1. Br1 F5 O3 Te1 in P21/c, #14: perturbation theory for the dielectric response (r²SCAN) high-frequency dielectric constant ε∞ used in the polaron model 2.47
2. Ga1 Na1 Se4 Zn2 in I-42m, #121: DFT (r2SCAN) high-frequency dielectric constant ε∞ used in the polaron model 5.79, zero-frequency permittivity ε(0) used in polaron modelling 9.0
3. O4 Sn1 Ti1 in Cmmm, #65: DFT (r2SCAN) high-frequency dielectric constant ε∞ used in the polaron model 5.24
4. defect chalcopyrite cadmium thiogallate: DFT (r2SCAN) high-frequency dielectric constant ε∞ used in the polaron model 5.36, zero-frequency permittivity ε(0) used in polaron modelling 8.7, mean longitudinal optical phonon energy ħω_LO 36 meV
5. α-AgSbS2 in C2/c: perturbation theory for the dielectric response (r²SCAN) high-frequency dielectric constant ε∞ used in the polaron model 9.25
6. B1 Cs1 Se3 in P21/c, #14: perturbation theory for the dielectric response (r²SCAN) high-frequency dielectric constant ε∞ used in the polaron model 4.56